Simulation summary

According to DFT-PBEsol, InAs (F-43m) (under uniaxial compression along [111], all other stress components relaxed) (remark: not checked against measurements; in r2SCAN an instability sets in before the peak) has an ideal compressive strength (first maximum of the true stress) of 11.7 GPa and a compressive engineering strain at peak stress of 20 %.